DFT results

Within r²SCAN+rVV10, a 4-layer stack of H-MoTe2 in AbA BcB AbA BcB stacking (sites lettered from the bottom, anions in capitals) (remark: not checked against measurements) is found to have a CBM weight on layer 1 from the bottom of 15 %, a CBM weight on layer 2 from the bottom of 30 %, a CBM weight on layer 3 from the bottom of 42 % and a CBM weight on layer 4 from the bottom of 13 %. a 4-layer stack of BN in Ab Bc Ab Bc stacking (sites lettered from the bottom, anions in capitals) was studied in HSE06 on r²SCAN+rVV10 geometries (remark: not checked against measurements), where its CBM weight on layer 1 from the bottom equals 9 %, its CBM weight on layer 2 from the bottom equals 46 %, its CBM weight on layer 3 from the bottom equals 31 % and its CBM weight on layer 4 from the bottom equals 14 %.